Computed values

| Compound | Case | Method | Remark | Result |
|---|---|---|---|---|
| a-Si<sub>4</sub>O<sub>5</sub>N<sub>2</sub> | reaction Si-N + HCl → Si-Cl + H-N of one molecule with one Si-N bond, at one 1.75 Å bond picked for a low transition state, with the attacked Si bonded to 2 O and 2 N, and the leaving N to 3 Si at angles of 115° and 129° to the bond | rev-vdW-DF2 on r2SCAN+rVV10 geometries | barely checked against measurements; a learned potential made the glass; probably about 0.2 eV too low, to judge by coupled cluster on molecules; the attacked bond doesn't fully break | TS energy (relative to the isolated molecule and bare glass) 0.12 eV; activation energy E<sub>a</sub> from the lowest-energy pre-reaction state at the bond 0.56 eV |
| bare Ta(110) | ordered monolayer of the thiol C7H8S (R-SH → RS* + ½ H2, R = benzyl), 5.21 molecules per nm², 2 per cell | BEEF-vdW on rev-vdW-DF2 geometries | this kind of calculation missed its lab check; such changes were mostly too negative | work function shift relative to the uncoated surface -2.07 eV |
| lone bismuth adatom on suspended monolayer 1H-MoSe<sub>2</sub> with one oxygen dopant replacing an Se atom of the upper face | - | rev-vdW-DF2 on r2SCAN+rVV10 geometries | the same calculation in r2SCAN+rVV10 missed its lab check | depth of the deepest binding site below the free-atom energy (positive if bound) 0.56 eV; transition-state energy for penetration relative to the free atom 4.42 eV; energy at the most stable site relative to an adatom on the pristine sheet -0.17 eV; ΔE<sub>TS</sub> for passing through the sheet (ref. adatom on pristine sheet) 4.81 eV |
| amorphous In-Ga-Zn oxide (In:Ga:Zn = 1:4:1) | O atom (bonded to 2 In and 1 Ga; 2.41 Å from the defect) at interstitial H (charge -1; as a hydroxyl; nearest metals Ga at 2.4 Å, Ga at 2.4 Å, Ga at 2.5 Å, In at 2.6 Å and Ga at 2.8 Å) | HSE06 on r2SCAN geometries | such values missed their lab check; a learned potential made the glass; metals trap two of the electrons, and in HSE06 such forms are almost never as stable as charge +1; includes a lasting rearrangement of the glass | nuclear quadrupole coupling constant C_Q of ¹⁷O 5.32 MHz |